FeCo2B (space group Pna21) by SCAN+rVV10 (remark: doubtful: it includes the strain energy of another functional's geometry) -> excess enthalpy over a mechanical mixture of Pnma Fe₃B and Pnma Co₃B -4.539 meV per atom